Relaxed structures from a DFT study of these cases:
- an O vacancy with added 2 H near the interface of Al2O3 on Ga-terminated GaAs(001)
- an O vacancy near the interface of Al2O3 on Ga-terminated GaAs(001)

They can include metastable forms and reference structures, such as a clean host or a free molecule. Learned potentials proposed many of the starting structures, and made any amorphous part.

A periodic cell (Al56As48Ga56H4O94), relaxed in r2SCAN:
258
Lattice="11.3358 0 0 0 11.3358 0 -0.0466 0.1965 31.2178" pbc="T T T"
Ga 8.657 8.707 0.183
Ga 2.568 8.823 0.243
Ga 8.154 2.752 0.281
O 1.724 4.089 0.279
Ga 0.127 11.254 0.333
Ga 5.787 5.513 0.351
Ga 5.26 0.474 0.502
Ga 2.863 2.905 0.996
As 9.822 4.287 1.392
As 1.269 7.145 1.483
As 7.075 7.26 1.506
As 4.111 10.045 1.71
As 9.904 10.049 1.759
As 1.35 1.322 1.926
As 6.97 1.446 1.886
As 4.375 4.43 1.974
Ga 8.475 5.727 2.927
Ga 11.233 2.955 2.992
Ga 2.703 5.831 3.046
Ga 5.623 8.597 3.01
Ga 11.311 8.521 3.062
Ga 8.46 0.033 3.207
Ga 5.714 2.951 3.341
Ga 2.799 11.331 3.304
As 9.871 1.542 4.508
As 1.349 4.325 4.453
As 9.874 7.101 4.453
As 4.189 7.205 4.462
As 7.021 9.936 4.538
As 4.226 1.483 4.62
As 7.159 4.41 4.574
As 1.348 9.899 4.591
Ga 11.285 0.076 5.91
Ga 2.762 2.922 5.939
Ga 11.297 5.721 5.906
Ga 5.62 5.781 5.894
Ga 8.471 8.511 5.911
Ga 5.652 0.051 5.986
Ga 8.505 2.927 5.974
Ga 2.82 8.547 5.974
As 4.228 4.334 7.315
As 1.4 7.113 7.347
As 9.889 9.965 7.313
As 1.373 1.466 7.352
As 7.082 1.489 7.359
As 9.922 4.314 7.378
As 7.045 7.137 7.36
As 4.23 9.965 7.379
Ga 5.637 2.905 8.743
Ga -0.001 8.567 8.735
Ga 8.501 11.384 8.747
Ga 11.307 2.873 8.785
Ga 2.828 5.717 8.766
Ga 8.472 5.709 8.766
Ga 5.654 8.561 8.791
Ga 2.803 11.378 8.769
As 4.248 1.453 10.145
As 9.923 7.137 10.13
As 9.902 1.436 10.203
As 1.425 4.274 10.154
As 7.062 4.288 10.193
As 4.225 7.148 10.199
As 1.403 9.957 10.208
As 7.104 9.977 10.168
Ga 0.018 5.721 11.525
Ga 2.807 2.822 11.555
Ga 8.451 2.826 11.614
Ga 5.66 5.74 11.594
Ga 8.546 8.559 11.554
Ga -0.001 11.378 11.64
Ga 5.686 11.392 11.565
Ga 2.818 8.542 11.662
As 4.204 4.263 12.904
As 9.96 4.267 12.895
As 1.37 7.083 13.042
As 7.128 7.185 12.957
As 9.94 9.923 13.049
As 4.3 10.003 13.004
As 1.443 1.435 13.054
As 7.043 1.413 13.084
Ga 8.581 5.71 14.247
Ga 0.002 2.918 14.39
Ga 5.534 2.893 14.389
Ga 2.798 5.584 14.376
Ga 5.754 8.624 14.413
Ga 0.021 8.533 14.519
Ga 8.496 11.279 14.477
Ga 2.924 11.382 14.487
As 4.365 7.006 15.544
As 7.106 4.336 15.551
As 9.972 1.419 15.767
As 1.367 4.262 15.92
As 9.855 7.031 15.86
As 1.66 9.805 15.887
As 4.13 1.622 15.973
As 7.114 9.94 16.053
Ga 8.307 2.786 16.882
Ga 0.303 0.136 17.001
Ga 5.77 5.718 17.015
Ga 5.797 0.361 17.205
Ga 3.063 8.075 17.226
Ga 0.224 5.979 17.321
Ga 8.168 8.032 17.364
H 1.949 6.864 17.465
Ga 2.376 2.716 17.604
O 7.018 1.723 17.861
H 4.984 4.752 17.951
O 6.637 7.138 17.956
H 0.266 7.761 18.008
O 1.275 1.267 18.204
O 8.699 3.678 18.425
O 10.996 10.553 18.474
O 4.287 8.417 18.582
O 4.713 11.199 18.64
O 11.245 5.092 18.905
O 9.219 8.18 18.944
Al 10.895 8.871 18.905
O 2.806 3.894 18.989
O 2.097 10.068 19.425
Al 7.499 2.413 19.485
Al 5.769 7.633 19.555
Al 1.008 11.388 19.649
Al 9.99 3.877 19.672
Al 3.765 9.735 19.716
Al 5.151 0.737 20.063
O 6.349 3.774 20.054
Al 4.333 4.044 20.088
Al 1.335 4.773 20.128
O 4.835 6.038 20.173
O 6.86 0.753 20.302
O 9.084 2.308 20.304
O 1.797 6.635 20.259
O 0.287 3.194 20.361
O 7.268 6.888 20.425
O 6.097 9.295 20.457
O 11.181 8.622 20.644
O 4.313 2.206 20.661
Al 8.762 7.738 20.66
Al 7.201 5.176 20.809
O 9.008 4.897 20.861
O 10.832 11.304 20.856
Al 3.394 6.688 21.009
O 1.78 0.98 21.067
O 3.82 8.422 21.08
O 4.22 10.983 21.149
Al 7.279 10.527 21.229
O 3.002 4.666 21.271
O 8.669 9.385 21.271
Al 9.683 1.172 21.398
Al 0.499 7.101 21.411
Al 0.847 2.302 21.735
O 0.258 5.317 21.662
Al 10.337 9.835 21.685
Al 3.361 1.152 21.785
O 9.795 7.124 22.088
Al 4.969 9.301 22.175
O 8.494 0.303 22.252
Al 9.938 5.273 22.409
O 6.695 5.207 22.519
O 10.706 1.909 22.655
O 2.077 2.837 22.89
O 3.47 6.578 22.891
O 6.395 10.364 22.857
O 0.98 7.707 23.024
O 5.976 7.895 23.016
Al 2.893 4.54 23.052
O 6.613 2.135 23.272
O 8.96 3.884 23.339
Al 5.33 6.212 23.311
O 3.931 0.867 23.434
O 10.692 9.719 23.403
Al 7.172 3.814 23.521
O 3.645 9.427 23.544
O 4.556 4.411 23.61
Al 7.597 0.385 23.779
Al 2.583 7.943 23.79
Al 10.583 7.62 23.862
Al 9.788 2.5 24.048
O 10.6 5.828 24.047
Al 7.064 8.904 24.066
O 1.447 0.726 24.307
Al 5.268 1.638 24.272
Al 3.03 10.912 24.441
Al 0.34 10.71 24.517
O 1.972 4.507 24.612
O 8.181 10.218 24.581
Al 1.493 2.62 24.654
O 8.74 7.835 24.691
O 8.707 1.423 24.867
O 11.11 3.113 25.008
O 1.72 9.714 25.033
O 5.242 6.311 25.067
O 6.363 0.537 25.227
O 6.748 4.225 25.17
Al 4.937 4.481 25.393
Al 10.849 4.837 25.437
O 4.597 2.673 25.502
O 2.294 7.217 25.483
Al 9.43 9.413 25.506
O 10.976 8.175 25.605
O 6.052 8.979 25.61
O 10.558 10.804 25.858
O 3.939 11.412 25.924
Al 2.213 5.506 26.066
Al 1.292 8.485 26.248
Al 5.809 7.354 26.331
Al 7.746 1.18 26.443
O 1.986 2.332 26.407
O 9.353 5.148 26.355
Al 5.603 10.546 26.369
Al 8.927 7.123 26.516
Al 3.657 1.741 26.609
Al 7.556 4.594 26.713
O 3.73 4.894 26.674
O 0.59 5.278 26.786
O 7.297 6.525 26.803
O 7.893 2.811 27.064
O 8.835 8.934 27.11
O 4.59 7.249 27.598
Al 10.501 11.104 27.585
O 6.644 11.507 27.623
O 9.036 0.702 27.828
Al 0.831 2.313 27.808
O 6.037 4.547 27.834
O 2.056 9.029 27.771
O 4.79 9.859 27.845
O 0.668 0.568 28.046
O 10.649 3.178 28.018
O 9.894 6.933 28.022
Al 10.373 5.197 28.13
O 4.324 1.691 28.217
Al 4.501 5.556 28.288
Al 3.719 8.554 28.396
Al 8.987 2.681 28.454
O 10.978 9.712 28.531
O 8.623 4.531 28.798
Al 9.623 8.564 28.781
Al 4.815 11.33 28.777
Al 1.399 10.365 28.933
O 1.839 2.849 29.15
O 3.033 5.387 29.156
Al 7.673 11.468 29.229
Al 6.944 4.878 29.32
O 3.002 11.305 29.304
Al 3.122 1.731 29.547
O 0.092 5.366 29.603
O 8.402 9.851 29.733
Al 1.702 4.588 29.821
O 5.683 6.061 29.76
O 8.264 1.861 29.898
O 3.507 8.488 30.076
O 5.992 11.458 30.092
H 10.761 0.963 30.427
O 9.776 7.739 30.491
O 1.162 10.139 30.718
O 6.887 4.229 30.951
O 3.94 1.978 31.064
Ga 10.848 6.276 31.157

A periodic cell (Al56As48Ga56H4O94, charge +1, net moment 1 μB), relaxed in r2SCAN:
258
Lattice="11.3358 0 0 0 11.3358 0 -0.0466 0.1965 31.2178" pbc="T T T"
Ga 8.665 8.702 0.176
Ga 2.572 8.823 0.247
Ga 8.166 2.748 0.276
O 1.757 4.108 0.264
Ga 5.794 5.501 0.344
Ga 0.128 11.255 0.325
Ga 5.271 0.475 0.506
Ga 2.872 2.909 0.994
As 9.823 4.288 1.389
As 1.268 7.147 1.48
As 7.07 7.261 1.49
As 4.109 10.051 1.709
As 9.901 10.054 1.75
As 1.346 1.331 1.912
As 6.975 1.453 1.884
As 4.38 4.435 1.974
Ga 8.468 5.732 2.918
Ga 11.229 2.958 2.99
Ga 2.701 5.835 3.042
Ga 5.618 8.598 3.002
Ga 11.305 8.526 3.055
Ga 8.457 0.034 3.203
Ga 5.713 2.955 3.34
Ga 2.791 11.341 3.295
As 1.34 4.334 4.448
As 9.862 7.11 4.444
As 9.862 1.549 4.504
As 4.179 7.213 4.458
As 7.01 9.942 4.531
As 4.214 1.492 4.613
As 7.152 4.421 4.57
As 1.336 9.911 4.582
Ga 11.273 0.084 5.904
Ga 2.749 2.93 5.931
Ga 11.281 5.731 5.896
Ga 5.606 5.787 5.886
Ga 8.457 8.517 5.903
Ga 5.637 0.057 5.976
Ga 8.492 2.935 5.966
Ga 2.804 8.56 5.963
As 1.355 1.478 7.347
As 4.209 4.345 7.311
As 1.375 7.133 7.336
As 9.87 9.976 7.306
As 7.062 1.501 7.35
As 9.902 4.327 7.372
As 7.026 7.148 7.354
As 4.209 9.979 7.374
Ga 8.477 0.06 8.732
Ga 5.614 2.913 8.735
Ga 2.801 5.737 8.744
Ga 11.308 8.58 8.73
Ga 2.782 0.057 8.763
Ga 11.284 2.885 8.773
Ga 8.447 5.718 8.758
Ga 5.632 8.572 8.777
As 4.222 1.469 10.148
As 1.394 4.301 10.136
As 9.887 7.153 10.131
As 9.871 1.45 10.194
As 7.032 4.301 10.191
As 4.193 7.165 10.184
As 1.374 9.976 10.205
As 7.077 9.993 10.156
Ga 2.774 2.86 11.53
Ga -0.017 5.734 11.511
Ga 8.5 8.572 11.548
Ga 8.419 2.834 11.603
Ga 5.618 5.754 11.576
Ga 2.794 8.563 11.644
Ga 5.659 11.397 11.557
Ga 11.3 11.396 11.63
As 4.165 4.287 12.909
As 9.92 4.284 12.891
As 1.402 1.489 13.027
As 1.34 7.1 13.024
As 7.054 7.211 12.955
As 9.9 9.934 13.042
As 4.269 10.015 13.006
As 7.009 1.422 13.083
Ga 8.497 5.715 14.2
Ga 2.878 0.1 14.426
Ga 5.5 2.907 14.376
Ga 11.293 2.937 14.389
Ga 2.768 5.632 14.366
Ga 0.02 8.57 14.488
Ga 5.671 8.614 14.451
Ga 8.46 11.286 14.471
As 7.059 4.349 15.551
As 4.264 7.019 15.647
As 9.934 1.428 15.772
As 9.769 7.058 15.802
As 1.649 9.869 15.827
As 1.353 4.29 15.934
As 4.101 1.629 15.962
As 7.072 9.949 16.059
Ga 8.272 2.798 16.867
Ga 0.288 0.145 16.967
Ga 5.724 5.701 17.035
Ga 5.778 0.384 17.202
Ga 11.266 5.797 17.245
Ga 8.121 8.03 17.332
Ga 3.023 8.211 17.356
Ga 2.368 2.693 17.589
O 6.994 1.742 17.863
H 4.981 4.697 17.995
O 6.653 7.083 17.975
H 0.403 7.551 18.018
O 1.269 1.243 18.208
O 8.706 3.664 18.423
O 11.08 10.448 18.419
O 4.433 8.495 18.586
O 4.729 11.255 18.668
Al 10.917 8.775 18.816
O 11.238 5.005 18.906
O 9.259 8.092 18.892
O 2.76 3.872 19.02
H 1.913 7.37 19.443
O 2.196 10.027 19.428
Al 7.509 2.415 19.48
Al 5.808 7.652 19.554
Al 1.066 11.329 19.616
Al 9.977 3.83 19.686
Al 3.891 9.784 19.731
Al 5.185 0.793 20.085
O 6.373 3.781 20.057
Al 4.36 4.074 20.06
Al 1.33 4.623 20.105
O 4.858 6.025 20.171
O 1.859 6.758 20.211
O 6.892 0.771 20.311
O 9.085 2.308 20.32
O 0.277 3.134 20.417
O 7.286 6.892 20.441
O 6.133 9.313 20.468
Al 8.79 7.727 20.623
O 11.233 8.612 20.57
O 4.323 2.251 20.68
Al 7.226 5.175 20.816
O 10.86 11.308 20.79
O 9.038 4.902 20.856
O 1.827 0.922 21.062
Al 3.491 6.678 21.093
O 3.885 8.411 21.082
O 8.716 9.383 21.199
Al 7.315 10.53 21.225
O 4.28 11.011 21.166
O 2.972 4.757 21.258
Al 9.706 1.155 21.384
Al 0.442 7.132 21.444
O 0.321 5.355 21.566
Al 10.377 9.837 21.626
Al 3.392 1.166 21.805
Al 0.869 2.202 21.756
O 9.867 7.127 22.045
O 8.532 0.271 22.241
Al 5.023 9.295 22.198
Al 9.988 5.254 22.386
O 6.74 5.201 22.527
O 10.732 1.837 22.67
O 2.116 2.82 22.857
O 3.513 6.594 22.925
O 6.444 10.352 22.862
O 1.022 7.703 23.011
O 6.023 7.884 23.026
Al 2.923 4.532 23.054
O 6.656 2.124 23.267
O 9.016 3.862 23.313
Al 5.386 6.202 23.343
O 10.746 9.715 23.341
O 3.97 0.874 23.445
Al 7.224 3.799 23.52
O 3.697 9.43 23.542
O 4.586 4.413 23.604
Al 7.638 0.364 23.778
Al 2.609 7.971 23.82
Al 10.61 7.622 23.873
Al 9.823 2.474 24.049
O 10.655 5.816 24.003
Al 7.106 8.892 24.082
O 1.485 0.713 24.29
Al 5.317 1.629 24.28
Al 3.072 10.912 24.442
Al 0.374 10.693 24.487
O 1.996 4.495 24.595
O 8.232 10.2 24.575
Al 1.531 2.609 24.652
O 8.787 7.818 24.677
O 8.74 1.404 24.861
O 11.147 3.105 24.987
O 1.759 9.685 24.995
O 5.284 6.301 25.086
O 6.402 0.516 25.221
O 6.793 4.223 25.159
Al 4.982 4.469 25.405
Al 10.876 4.83 25.416
O 4.642 2.665 25.504
O 2.315 7.209 25.486
Al 9.464 9.402 25.523
O 11.013 8.179 25.59
O 6.091 8.972 25.618
O 10.605 10.789 25.84
O 3.971 11.406 25.927
Al 2.237 5.495 26.063
O 9.381 5.154 26.32
Al 5.842 7.351 26.349
Al 1.322 8.485 26.254
Al 7.778 1.163 26.443
O 2.018 2.325 26.397
Al 5.635 10.539 26.383
Al 8.951 7.107 26.52
Al 3.692 1.738 26.612
Al 7.59 4.584 26.719
O 3.75 4.878 26.656
O 0.61 5.268 26.765
O 7.326 6.518 26.813
O 7.917 2.799 27.045
O 8.856 8.916 27.105
O 4.607 7.247 27.593
Al 10.537 11.106 27.572
O 6.681 11.496 27.619
O 9.072 0.701 27.81
Al 0.857 2.314 27.802
O 6.042 4.539 27.804
O 2.084 9.038 27.763
O 4.815 9.853 27.852
O 0.7 0.569 28.035
O 10.668 3.178 28.001
O 9.934 6.928 28.01
Al 10.396 5.189 28.119
O 4.347 1.681 28.222
Al 4.502 5.552 28.275
Al 9.007 2.669 28.439
Al 3.738 8.546 28.401
O 11.004 9.706 28.511
O 8.619 4.531 28.745
Al 9.648 8.559 28.781
Al 4.818 11.317 28.795
Al 1.419 10.364 28.936
O 1.863 2.855 29.139
O 3 5.423 29.093
Al 7.689 11.462 29.233
Al 6.942 4.862 29.3
O 3.015 11.305 29.311
Al 3.138 1.732 29.55
O 0.091 5.352 29.601
O 5.665 6.028 29.745
O 8.425 9.848 29.721
Al 1.711 4.597 29.807
O 8.279 1.858 29.883
O 3.515 8.494 30.078
O 6.009 11.452 30.094
H 10.77 0.955 30.404
O 9.785 7.733 30.481
O 1.166 10.138 30.714
O 6.907 4.227 30.934
O 3.956 1.982 31.064
Ga 10.855 6.269 31.157

A periodic cell (Al56As48Ga56H4O94, charge +2), relaxed in r2SCAN:
258
Lattice="11.3358 0 0 0 11.3358 0 -0.0466 0.1965 31.2178" pbc="T T T"
Ga 8.657 8.701 0.176
Ga 2.568 8.817 0.248
Ga 8.164 2.74 0.268
O 1.783 4.125 0.253
Ga 5.787 5.486 0.342
Ga 0.121 11.248 0.326
Ga 5.269 0.469 0.499
Ga 2.874 2.909 0.989
As 9.819 4.28 1.388
As 1.265 7.138 1.479
As 7.064 7.252 1.483
As 4.108 10.046 1.706
As 9.898 10.045 1.752
As 1.345 1.33 1.905
As 6.975 1.444 1.878
As 4.381 4.425 1.982
Ga 8.462 5.723 2.912
Ga 11.226 2.95 2.987
Ga 2.698 5.826 3.039
Ga 5.613 8.589 2.996
Ga 11.303 8.515 3.052
Ga 8.454 0.026 3.2
Ga 5.716 2.942 3.339
Ga 2.788 11.336 3.288
As 1.339 4.322 4.448
As 9.86 7.098 4.442
As 9.862 1.538 4.504
As 4.177 7.203 4.457
As 7.008 9.93 4.528
As 4.215 1.481 4.612
As 7.152 4.41 4.57
As 1.337 9.902 4.577
Ga 11.273 0.07 5.898
Ga 2.749 2.918 5.926
Ga 11.278 5.717 5.89
Ga 5.604 5.776 5.88
Ga 8.455 8.505 5.896
Ga 5.637 0.045 5.971
Ga 8.493 2.924 5.962
Ga 2.803 8.55 5.958
As 1.357 1.462 7.345
As 7.064 1.488 7.349
As 4.21 4.331 7.31
As 1.373 7.118 7.334
As 9.871 9.962 7.304
As 9.903 4.312 7.374
As 7.025 7.134 7.353
As 4.211 9.966 7.374
Ga 5.616 2.899 8.728
Ga 2.799 5.721 8.736
Ga 11.305 8.561 8.723
Ga 8.481 11.382 8.724
Ga 11.285 2.866 8.767
Ga 8.444 5.703 8.751
Ga 5.635 8.56 8.772
Ga 2.784 11.378 8.757
As 4.228 1.451 10.148
As 1.395 4.281 10.135
As 9.883 7.135 10.133
As 9.874 1.431 10.197
As 7.035 4.283 10.193
As 4.194 7.149 10.18
As 1.374 9.957 10.201
As 7.084 9.979 10.157
Ga 2.78 2.841 11.52
Ga 11.306 5.704 11.501
Ga 8.503 8.56 11.547
Ga 8.423 2.816 11.6
Ga 5.619 5.74 11.565
Ga 2.794 8.547 11.631
Ga 5.675 11.388 11.552
Ga 11.302 11.371 11.622
As 4.171 4.271 12.903
As 9.921 4.259 12.904
As 1.406 1.465 13.022
As 1.335 7.074 13.013
As 7.061 7.19 12.956
As 4.285 9.989 12.995
As 7.021 1.407 13.095
As 9.907 9.915 13.059
Ga 8.5 5.696 14.207
Ga 2.726 5.578 14.339
Ga 2.933 0.117 14.388
Ga 5.516 2.907 14.369
Ga 11.3 2.905 14.391
Ga 5.689 8.594 14.44
Ga -0.02 8.483 14.481
Ga 8.457 11.258 14.486
As 7.047 4.359 15.568
As 4.256 6.95 15.623
As 9.946 1.399 15.788
As 9.749 7.026 15.843
As 1.618 9.901 15.773
As 1.36 4.243 15.945
As 4.119 1.624 15.953
As 7.064 9.928 16.083
Ga 8.29 2.806 16.851
Ga 0.287 0.143 17.027
Ga 3.265 8.556 17.041
Ga 5.716 5.689 17.096
Ga 5.804 0.407 17.206
Ga 11.281 5.756 17.246
Ga 8.092 8.015 17.383
Ga 2.392 2.639 17.602
O 7.014 1.756 17.841
H 4.935 4.65 17.979
O 6.602 7.091 18.019
H 0.505 7.513 18.025
O 1.33 1.163 18.257
O 8.717 3.679 18.402
O 11.175 10.358 18.437
O 4.359 8.563 18.477
O 4.681 11.362 18.66
Al 10.93 8.697 18.838
O 11.275 4.938 18.894
O 9.281 8.012 18.902
O 2.747 3.819 19.039
Al 7.515 2.449 19.464
Al 5.794 7.761 19.61
O 2.265 9.907 19.593
Al 9.958 3.852 19.689
Al 4.039 9.86 19.694
Al 1.108 11.237 19.673
O 6.375 3.792 20.026
Al 4.358 4.091 20.048
H 2.063 8.183 20.037
Al 5.201 0.864 20.093
Al 1.309 4.511 20.124
O 6.281 9.487 20.087
O 4.841 5.936 20.159
O 6.901 0.856 20.294
O 9.08 2.35 20.324
O 1.972 7.24 20.375
O 0.251 3.091 20.478
O 7.23 6.951 20.495
Al 8.781 7.719 20.65
O 11.181 8.644 20.6
O 4.313 2.287 20.718
O 9.012 4.964 20.819
Al 7.173 5.213 20.801
O 10.861 11.326 20.77
O 4.314 8.349 20.96
O 1.852 0.868 21.095
Al 3.53 6.698 21.082
Al 7.32 10.556 21.124
O 2.872 4.83 21.235
O 8.694 9.381 21.19
O 4.34 11.024 21.162
Al 9.711 1.183 21.367
O 0.311 5.427 21.464
Al 0.482 7.195 21.462
Al 10.322 9.88 21.641
Al 3.414 1.159 21.82
Al 0.869 2.129 21.79
O 9.842 7.143 22.081
O 8.543 0.265 22.195
Al 5.026 9.31 22.325
Al 9.98 5.283 22.354
O 6.718 5.203 22.519
O 10.728 1.796 22.693
O 6.454 10.353 22.778
O 2.112 2.817 22.853
O 3.531 6.673 22.905
Al 2.881 4.534 23.038
O 0.989 7.708 23.068
O 6.046 7.898 23.058
O 6.645 2.122 23.245
O 9.015 3.855 23.267
Al 5.375 6.213 23.345
O 10.738 9.744 23.34
O 3.974 0.851 23.451
Al 7.223 3.797 23.496
O 3.643 9.431 23.507
O 4.544 4.446 23.578
Al 7.64 0.346 23.738
Al 10.59 7.603 23.878
Al 2.573 7.967 23.86
Al 9.811 2.475 24.042
O 10.657 5.793 23.982
Al 7.166 8.837 24.113
O 1.483 0.716 24.291
Al 5.325 1.615 24.276
O 8.243 10.19 24.544
Al 0.363 10.699 24.489
Al 3.047 10.924 24.457
O 1.97 4.507 24.587
Al 1.52 2.618 24.66
O 8.77 7.807 24.682
O 8.727 1.394 24.834
O 11.133 3.101 24.985
O 1.75 9.682 25.006
O 6.782 4.223 25.133
O 5.272 6.303 25.085
O 6.402 0.49 25.192
Al 4.969 4.469 25.385
Al 10.865 4.826 25.411
O 4.633 2.663 25.479
O 2.3 7.208 25.512
Al 9.468 9.405 25.53
O 10.994 8.176 25.592
O 6.098 8.966 25.614
O 10.601 10.792 25.846
O 3.968 11.405 25.926
Al 2.222 5.489 26.08
O 9.366 5.159 26.305
Al 1.298 8.486 26.275
Al 7.778 1.154 26.424
O 2.014 2.33 26.396
Al 5.832 7.348 26.353
Al 5.637 10.533 26.383
Al 8.939 7.102 26.532
Al 3.691 1.744 26.608
O 3.742 4.863 26.637
Al 7.576 4.579 26.705
O 0.592 5.262 26.764
O 7.313 6.513 26.811
O 7.912 2.793 27.017
O 8.844 8.913 27.101
O 4.597 7.242 27.589
Al 10.534 11.112 27.578
O 6.683 11.492 27.599
O 9.068 0.704 27.798
Al 0.85 2.317 27.805
O 6.028 4.529 27.785
O 2.077 9.038 27.772
O 4.807 9.847 27.846
O 0.698 0.57 28.038
O 10.658 3.176 27.995
O 9.923 6.924 28.014
Al 10.382 5.183 28.121
O 4.34 1.676 28.218
Al 4.483 5.544 28.262
Al 8.995 2.662 28.422
Al 3.731 8.539 28.404
O 10.997 9.703 28.503
O 8.6 4.523 28.726
Al 9.64 8.56 28.785
Al 4.798 11.307 28.796
Al 1.413 10.363 28.941
O 2.95 5.45 29.031
O 1.86 2.86 29.137
Al 7.678 11.459 29.225
Al 6.921 4.843 29.289
O 3.006 11.305 29.315
Al 3.132 1.734 29.549
O 0.071 5.341 29.605
O 5.629 5.993 29.74
O 8.42 9.847 29.716
Al 1.7 4.605 29.797
O 8.267 1.855 29.87
O 3.519 8.496 30.081
O 6 11.447 30.082
H 10.758 0.944 30.404
O 9.78 7.734 30.482
O 1.159 10.129 30.716
O 6.906 4.222 30.928
O 3.957 1.981 31.059
Ga 10.845 6.268 31.159
